Calculations on an O vacancy near the interface of amorphous SiO2 on amorphous InGaZnO4 (6.4 Å into the amorphous InGaZnO4 from interface 1) with TASK (remark: one site in one model; the glass itself may hold the carrier; the defect moves or rebonds away from this site; a lower structure may be missing; the same calculation in HSE06 missed its lab check) yield a +2/0 CTL referenced to the VBM of amorphous InGaZnO4 of 2.46 eV.
With harmonic transition-state theory on RPBE//rev-vdW-DF2, we obtain for AlH2Cl* → AlH2* + Cl* on Al/Ru-terminated RuAl(110) a log10 of the forward rate coefficient in s⁻¹ at 200 °C of -0.9, a log10 of the forward rate coefficient in s⁻¹ at 300 °C of 1.4, a log10 of the forward rate coefficient in s⁻¹ at 400 °C of 3.0, a log10 of the reverse rate constant in s⁻¹ at 300 °C, per site at unit coverages of 11.3 and a log10 of the reactive sticking coefficient at 300 °C of 0.0.
Calculations on a C atom (in a molecule with no bond to the surface; bonded to 2 H and 2 C; one of 2 alike) of intact adsorbed 3-hexyne on SiO2(101) (α-cristobalite, OSiMe3: 2.4 nm⁻², OH: 2.4 nm⁻²) (surface coverage 0.61 nm⁻²) with r2SCAN on r2SCAN+rVV10 geometries (remark: one of several forms of this termination; at best metastable, as a reacted form is lower) yield a ground-state partial charge on C from Bader analysis of 0.16 e, a Bader atomic charge q(C) in the core-hole final state, hole charge counted of -1.10 e and a gain in QTAIM electron population of the adsorbate due to the core hole (exaggerates the charge transfer) of 0.08.
Calculations on Rh on Zr's site in monoclinic ZrO2 (space group P21/c) (charge +2, spin 3/2, about C1 symmetry, nucleus: O with 1 Rh at 2.13 Å and 3 Zr at 2.20 to 2.50 Å, 2.13 Å from the atom with the most spin) with DD-PBE0 on HSE06 geometries (remark: a lower, rearranged state exists) yield an isotropic ¹⁷O hyperfine constant A_iso of -3.87 MHz, a uniaxial hyperfine constant b of the oxygen-17 nucleus (A∥ = a + 2b) of -2.21 MHz, a nuclear quadrupole coupling constant of ¹⁷O of -4.43 MHz and a net spin within the atom's Voronoi cell of 0.059 electrons.
With RPBE//rev-vdW-DF2, we obtain for Si(CH3)2(OC(CH3)(CHC(CH3)(O)))(ads) on Pt(111) (remark: the same calculation in rev-vdW-DF2 missed its lab check) a ΔE_f [CH4(g)/H2O(g)/SiH4(g)/H2(g) reference] of 6.18 eV.
With PBEsol + transition-state theory with r2SCAN vibrations, we obtain for the Mo vacancy in C11b-MoSi2(101) (Si termination) (bulk-terminated, minimum-surface-energy termination) (remark: the same calculation in r2SCAN missed its lab check on pure metals' adatoms; its lowest form is Si vacancy plus Si on Mo's site; a lower path may exist; may depend on the cell's size; may not be converged with the cell's size; this ideal face wouldn't be stable in equilibrium; an unusually large prefactor, for which the harmonic approximation is untested) a log10 of the surface-defect hopping diffusivity in cm²/s at 300 °C, transverse to [010] of -33.7, a log10 of the mass-transfer surface diffusivity δ_s·D_s in cm^3/s across [010] at 100 °C, stoichiometric composition of -70.4, a log10 of the mass-transfer surface diffusivity δ_s·D_s in cm^3/s across [010] at 300 °C, stoichiometric composition of -48.1 and a log10 of the mass-transfer surface diffusivity δ_s·D_s in cm^3/s across [010] at 400 °C, stoichiometric composition of -41.9.
Calculations on the aqueous complexation reaction Pb(CH2N5)(H2O)4⁺ + CH2N5⁻ = Pb(CH2N5)2(H2O)3⁰ + H2O (ligand, in any protonation state: 5-aminotetrazolate) with r2SCAN-D4/SMD//B3LYP-D4 with no outer waters (remark: the same calculation in ωB97M-V/SMD missed its lab check; the method's mean absolute error on like measurements is 10.1 log units) yield a base-10 logarithm of the binding constant K at 25 °C of 1.4.
Calculations on a Ga atom (bonded to 5 O; 3.64 Å from the defect) at interstitial H (charge -1; as H on metal; nearest metals Zn at 1.6 Å, In at 1.9 Å, Ga at 3.4 Å, Zn at 3.5 Å and Zn at 3.5 Å) in amorphous mixed oxide of indium, gallium and zinc in the atomic proportions 2:1:2 with DFT-r2SCAN (remark: not checked against measurements; a learned potential made the glass; usually not the lowest form at this charge; without the cell's charged background, about 0.2 eV higher per unit of positive charge; with the core hole its sign may differ) yield a ΔE_B(Ga 1s, initial state) with respect to the pristine-film Ga average of 0.09 eV and an initial-state Ga 1s core-level shift (CLS) from the same atom's binding energy in the pristine structure of 0.13 eV.
With harmonic transition-state theory on RPBE//rev-vdW-DF2, we obtain for the reaction AlCpI* → Al(Cp)* + I* on Al/Cu-terminated θ-CuAl2(101) a log10 of the forward rate coefficient in s⁻¹ at 200 °C of 12.6, a log10 of the forward rate coefficient in s⁻¹ at 300 °C of 12.6, a log10 of the forward rate coefficient in s⁻¹ at 400 °C of 12.6 and a log10 of the reverse rate constant in s⁻¹ at 300 °C, per site at unit coverages of 6.7.
Calculations on a single Bi adatom at a close-packed step on the Nb(110) surface with transition-state theory on PBEsol (remark: the same calculation in r2SCAN+rVV10 missed its lab check on barriers) yield a Γ_edge per path for hops along the step foot at 25 °C of 16000 s⁻¹, a Γ_edge per path for hops along the step foot at 100 °C of 640000 s⁻¹, a Γ_edge per path for hops along the step foot at 250 °C of 4.3e+07 s⁻¹ and a Γ_edge per path for hops along the step foot at 400 °C of 4.4e+08 s⁻¹.
With PBE0-D3(BJ)/SMD//B3LYP-D4, we obtain for F⁻-induced Ge-Si bond rupture with NH4⁺ present in the Ge(SiH3)3-SiH3 cluster model of SiGe in aqueous media (extra explicit H2O: 3, etchant: 1 mol/L, preassociated, pathway: direct, no adduct) (remark: this method missed its lab check; a lower path may exist; ωB97M-V's barriers for Ge and SiGe are far above those from measured etch rates) an overall free-energy barrier ΔG‡ (25 °C, largest climb from the reactants or any earlier minimum) of 199.0 kJ/mol and a log10 of the pseudo-first-order Eyring rate constant per bond in s⁻¹ at 25 °C and 1 mol/L preassociated etchant of -22.1.
With DD-r2SCAN, we obtain for C on O's site next to Sn on Hf's site in monoclinic HfO2 (space group P21/c) (on the O site with 3 Hf neighbours at a mean 2.08 Å, net spin 1 μB at charge +3 and 0 μB at charge +2) (remark: it has rearranged away from the named sites; one charge is never the lowest (negative U)) a charge-state transition level (2+/3+) referenced to the VBM of 2.60 eV and a charge-state transition level (2+/3+) under the CBM of 3.98 eV.
With r2SCAN+rVV10, we obtain for a shorted capacitor of wurtzite AlN (0001) between Cr(111) electrodes (8 cation planes thick, bcc Cr strained to fit the film, abrupt single-domain model, at the interface that the polarization points toward) (remark: not checked against measurements; an electrode reconstructed; the film reconstructed here) a distance along the interface normal from the film's last cations to the 1st electrode layer of 1.86 Å, a buckling of the first electrode layer of 0.40 Å, a Bader charge summed over the near half of the electrode, per interface area of -3.00 e/nm², a mean Bader charge on the outermost nitrogen atoms of the film of -2.38 e and a maximum vertical offset Δz of the film's N from its outermost cations (positive toward the electrode) of -0.48 Å.
Calculations on the dissociation of adsorbed CH3CH(CH3)OH into adsorbed CH3CH(CH3)O and H on PF3-precovered Ir(111) (2.9 PF3 per nm²) (lateral cell area: 1.03 nm²) with optB88-vdW//rev-vdW-DF2 (remark: the same calculation in rev-vdW-DF2 missed its lab check on clean surfaces' barriers) yield a barrier height from the adsorbed reactant to the transition state of 0.78 eV and a change in transition-state energy from the clean surface, with both energies relative to the gas of -0.14 eV.
Calculations on an In atom (with a share of the trapped electrons; neighbours O at 2.14, 2.22, 2.24, 2.24 and 2.26 Å; nearest metal Ga at 3.15 Å; 1.98 Å from the defect) at an O vacancy (charge 0; the missing O was bonded to 3 In and 1 Ga; nearest metals Ga at 1.6 Å, In at 2.0 Å, In at 2.3 Å, In at 2.7 Å and Ga at 3.4 Å) in non-crystalline In-Ga oxide of metal composition In:Ga = 3:1 with HSE06 on r2SCAN geometries (remark: such values missed their lab check, which had only other elements; a learned potential made the glass; it may ionize in a larger cell; the sign means little, as η is near 1) yield a ¹¹⁵In NQCC (C_Q) of -99 MHz and an electric-field-gradient (EFG) asymmetry η of 0.97.
Calculations on interstitial H near the interface of HfO2 on Ge(001) (0.2 Å into the Ge from interface 1, the upper (001) face of Ge against HfO2, bonded to 1 O at charge +1, bonded to 1 O at charge -1) with DFT-HSE06 (remark: one site in one model; shallow levels aren't counted; includes a wider rearrangement of the stack) yield a defect charge stable across the Ge bandgap of 1 e.